Calculated properties

| Crystal | Symmetry | Case | lab value | Method | Result |
|---|---|---|---|---|---|
| W2Mo2S7Se | P3m1 | - | - | rev-vdW-DF2 | theoretical widest gap near the Fermi level 0.792 eV; theoretical gap between filled and empty levels 0.792 eV |
| TiHfCN | R3m | neutral Hf-on-Ti antisite (HfTi), 28-atom cell, μi = μi(pure element) | - | PET-MAD-S 1.6 (machine-learned potential) | defect formation energy -0.01 eV |
| NiAl | - | (110) film, about 8 Å thick | - | DFT-PBEsol | density of states within about 0.2 eV of the Fermi level 0.526 states/eV per atom |
| ScTiH₄ | R-3m | - | - | DFT-PBEsol | lattice constant a 3.211 Å; lattice constant c 15.71 Å |
| MgAg | R-3m | (10-10) surface, 5.2 Å film | - | DFT (LDA) | surface energy 0.93 J/m² |
| InGaO₃ | R-3 | (0001) slab, slab thickness = 4.8 Å | - | PBE0@PBE | ionization potential 6.98 eV |
| Sb₂Se₃ | Pnma | two-dimensional (2D) nanosheet, 2 layers thick | Sb2Se3 (Pnma): electron affinity 4.15 eV | r2SCAN+D4 | electron affinity 4.18 eV |
| Ga₂AsBi | R3m | - | - | DFT (LDA) | lattice constant a 4.189 Å; lattice constant c 20.70 Å |
| BaSrIn₄As₄ | P-3m1 | neutral Ba self-interstitial (Baᵢ), 30 atoms per supercell | - | DFT-PBE | largest shift of a host atom 0.438 Å |
| Li₂TiWO₆ | R3 | neutral Li-on-Ti antisite (LiTi), 40-atom cell, μi = μi(pure element) | - | DFT-PBE | defect formation energy 9.66 eV |
| SbGe₂ | P2 | - | - | DFT (r2SCAN) | density of states within about 0.4 eV of the Fermi level 0.410 states/eV per atom |
| LiCl | P6₃mc | (11-20) slab, slab thickness = 9.8 Å | bulk LiCl (rock-salt, Fm-3m): band gap 9.5 eV (approximate) | PBE+D3(BJ) | theoretical band gap 5.86 eV |
| MoCoSi | F-43m | neutral Si-on-Mo antisite (SiMo), 24-atom cell, μi = μi(pure element) | - | DFT-PBE | defect formation energy -1.32 eV |
| LaRu₃B₂ | P6/mmm | - | - | r2SCAN+SOC | theoretical band gap 0.00 eV |
| LaCuOSe | P4/nmm | - | band gap 2.8 eV (direct) | DFT-PBE | theoretical band gap 1.49 eV |
| ScAl₃O₆ | P-3m1 | (10-10) slab, slab thickness = 5.4 Å | - | rigid-ion Morse (force field) | surface energy 1.83 J/m² |